Simulation summary

PBEsol+D3 run on GaAlP2 [R3m], neutral P vacancy (next to 1 Al and 3 Ga), 32-atom cell, from the pure elements (remark: doubtful: it includes the strain energy of another functional's geometry) finished: E_f = 3.38 eV
optB88-vdW run on TaTi2SnSe8 [P2/m], neutral Li in an interstitial position, relative to the pure elements, supercell of 24 atoms (remark: doubtful: it includes the strain energy of another functional's geometry) finished: E_f = -1.64 eV
SevenNet-0 (machine-learned potential) run on GeO [P4/nmm], neutral vacant Ge site, 32-site supercell, μ_Ge at the Ge-rich limit (remark: doubtful: it includes the strain energy of another functional's geometry) finished: E_f = -0.23 eV
DFT-PBE run on Mn3Ir [P63/mmc], neutral Ir-on-Mn antisite, 24-atom cell, Ir-rich (remark: doubtful: the run may have ended in a false, metastable or unconverged electronic or spin state) finished: E_f = -0.36 eV
MACE-MPA-0 (machine-learned potential) run on hexagonal close-packed Ag, neutral interstitial Ag, relative to the pure elements, supercell of 36 atoms finished: E_f = 3.17 eV
DFT-PBEsol run on GeSiO4 [Cmmm], neutral O vacancy (next to 2 Ge and 1 Si), 24-atom cell, from the pure elements finished: E_f = 4.72 eV
DFT-r2SCAN run on Th2CeO6 [Immm], neutral vacant Th site, relative to the pure elements, supercell of 36 atoms (remark: doubtful: it includes the strain energy of another functional's geometry) finished: E_f = 19.76 eV
DFT-PBE run on WTaN2 [P-6m2], neutral W vacancy, 36-atom cell, from the pure elements (remark: doubtful: it includes the strain energy of another functional's geometry) finished: E_f = -2.50 eV
DFT-PBE run on LiPt6Pd [P4/mmm], neutral vacant Li site, relative to the pure elements, supercell of 32 atoms finished: E_f = 2.31 eV
DFT-PBEsol run on TiWTaC3 [Imm2], neutral vacant C site (site 3 of 3), relative to the pure elements, supercell of 30 atoms finished: E_f = 0.04 eV
PET-OMat-S (machine-learned potential) run on ZrRe2 [P6_3/mmc], neutral vacant Re site (site 1 of 2), 36-site supercell, μ_Re at the Re-rich limit finished: E_f = 2.93 eV
revPBE run on Pb2SnTiO6 [P4mm], neutral Li interstitial, 30-atom cell, from the pure elements (remark: doubtful: it includes the strain energy of another functional's geometry) finished: E_f = 0.51 eV
r²SCAN+rVV10 run on NiSi [Pmmn], neutral vacant Si site, 32-site supercell, μ_Si at the Si-rich limit (remark: doubtful: it includes the strain energy of another functional's geometry) finished: E_f = 1.27 eV
DFT-PBE run on Tl3AsSe3 [R3m], neutral vacant As site, relative to the pure elements, supercell of 28 atoms finished: E_f = 1.52 eV
DFT-r2SCAN run on MoWTe4 [P-1], neutral vacant Te site (site 3 of 4), relative to the pure elements, supercell of 24 atoms (remark: doubtful: it includes the strain energy of another functional's geometry) finished: E_f = 3.16 eV
DFT (LDA) run on calcite CaCO3 [R-3c], neutral O vacancy, 30-atom cell, from the pure elements (remark: doubtful: it includes the strain energy of another functional's geometry) finished: E_f = 5.56 eV
DFT-PBE run on Sc3InN4 [R-3m], neutral vacant N site (next to 3 In and 3 Sc), relative to the pure elements, supercell of 32 atoms (remark: doubtful: it includes the strain energy of another functional's geometry) finished: E_f = 2.17 eV
DFT-PBE run on HfZr2SiO8 [I-4], neutral interstitial O, relative to the pure elements, supercell of 24 atoms (remark: doubtful: it includes the strain energy of another functional's geometry) finished: E_f = 2.65 eV
DFT-PBEsol run on Ir2NiSi6 [C2/m], neutral Ni on the Si site (next to 2 Ir, 2 Ni and 6 Si), relative to the pure elements, supercell of 36 atoms finished: E_f = 1.12 eV
DFT-PBE run on SiGe [Cm], neutral Ge vacancy (site 6 of 6), 36-atom cell, Ge-rich (remark: doubtful: it includes the strain energy of another functional's geometry) finished: E_f = 2.39 eV
MACE-MPA-0+D3(BJ) (machine-learned potential) run on W3MoS8 [Pmm2], neutral vacant W site (site 3 of 3), relative to the pure elements, supercell of 24 atoms finished: E_f = 5.20 eV
r²SCAN+D3(BJ)-ATM run on AlNbO4 [Pbcn], neutral Nb-on-Al antisite, 48-atom cell, from the pure elements (remark: doubtful: it includes the strain energy of another functional's geometry) finished: E_f = 3.14 eV
DFT (LDA) run on TaSi4C5 [P3m1], neutral vacant Si site (site 2 of 4), relative to the pure elements, supercell of 40 atoms (remark: doubtful: it includes the strain energy of another functional's geometry) finished: E_f = 5.64 eV
DFT-PBE run on GaAl2Sb3 [P3m1], neutral vacant Al site (site 1 of 2), relative to the pure elements, supercell of 24 atoms finished: E_f = 2.20 eV
SevenNet-0 (machine-learned potential) run on SnGe3 [P6_3mc], neutral F in an interstitial position, 32-site supercell, μ_Ge at the Ge-rich limit finished: E_f = -2.35 eV
DFT-r2SCAN run on Ge5Si9 [Cm], neutral vacant Ge site (site 3 of 5), 42-site supercell, μ_Si at the Si-rich limit (remark: doubtful: it includes the strain energy of another functional's geometry) finished: E_f = 3.09 eV
DFT-PBE run on MgZn4O5 [R3m], neutral vacant O site (site 1 of 5), relative to the pure elements, supercell of 30 atoms finished: E_f = 4.21 eV
PBE+D3(BJ) run on TiZr3SSe7 [P3m1], neutral Se vacancy (site 3 of 7), 36-atom cell, from the pure elements finished: E_f = 3.11 eV
DFT-PBEsol run on TiSiC2 [P6_3mc], neutral Si on the C site (next to 3 Si and 1 Ti), relative to the pure elements, supercell of 32 atoms finished: E_f = 1.88 eV
DFT-PBE run on α-GaN, neutral Cu in an interstitial position, 36-site supercell, μ_Ga at the Ga-rich limit finished: E_f = 5.54 eV
DFT-r2SCAN run on CuAlSiSe4 [I-4], neutral Cu on the Si site, relative to the pure elements, supercell of 35 atoms (remark: doubtful: it includes the strain energy of another functional's geometry) finished: E_f = 2.20 eV
SCAN run on Sn2S3Se [Ima2], neutral Sn interstitial, 24-atom cell, from the pure elements (remark: doubtful: it includes the strain energy of another functional's geometry) finished: E_f = 0.59 eV